DFT results

BaNi2P4 (space group I4/mmm), (101) surface, ending in half a plane of Ba over NiP | DFT (r2SCAN) | surface formation energy: 0.88 J/m2
InxGa1−xSe (x = 0.75) (space group R3m, no. 160), random substitutional alloy | r²SCAN+rVV10 | average volume per atom: 28.2 Å3/atom
fluorite-type cobalt disilicide (space group Fm-3m, no. 225), Pt as a dilute alloying solute | DFT (r2SCAN) (remark: it replaces Co) | enthalpy of dissolution per solute atom at saturation: -0.02 eV | misfit volume ΔV: 9.1 Å³ per solute atom
fct iron platinum | DFT (r2SCAN) | magnitude of the Fe spin magnetic moment with spin-orbit coupling: 3.28 μB | magnitude of the Pt spin magnetic moment with spin-orbit coupling: 0.39 μB | total spin mag. moment incl. SO coupling: 3.54 μB per formula unit
alpha-lead monoxide (space group P4/nmm, no. 129), neutral O vacancy, under oxygen-rich conditions | r²SCAN+rVV10 | energy of formation: 3.82 eV
t-zirconium oxide, neutral Zr vacancy, under zirconium-rich conditions | DFT (r2SCAN) | energy of formation: 15.11 eV
BiSiSe3 (space group R-3, no. 148) | r²SCAN+rVV10 | monolayer electron affinity: 4.16 eV | overall nucleus-to-nucleus thickness of the 2D sheet: 3.74 angstrom | strain ε of the layer when freed from the bulk: -0.2 % | interlayer d-spacing of the bulk: 6.85 angstrom | distance of closest approach between atoms of different layers: 3.81 angstrom
LaPS4 (space group I4_1/acd, no. 142), Hf at the La position, lattice site 8a (0 0.25 0.38), growth environment most favourable for its incorporation | r²SCAN+rVV10 with HSE06 band edges (remark: further charges may be stable) | defect formation energy at mid-gap: 1.15 eV
TiSn3O8 (space group Immm, no. 71), Nb at the Ti position | r²SCAN with HSE06 band edges (remark: further charges may be stable) | number of unpaired spins in charge state +1: 0.00 | number of unpaired spins in charge state 0: 1
Sr2CaMoO6 (space group P21/c), Li on Sr's site | r²SCAN with HSE06 band edges | (-1/0) defect level above the top of the valence band: 1.29 eV | (-1/0) defect level below the bottom of the conduction band: 2.49 eV
Aurivillius-phase SBT (space group Cmc2_1, no. 36), Bi-on-Ta antisite | r²SCAN with HSE06 band edges | emission FWHM at 300 K for hole capture in charge state -2: 0.60 eV
Zn3BeS4 (space group I-42m, no. 121), (110) surface, S-terminated, with 2 Zn beneath, from the bulk band edges | hybrid DFT (HSE06) | electron affinity (EA): 2.77 eV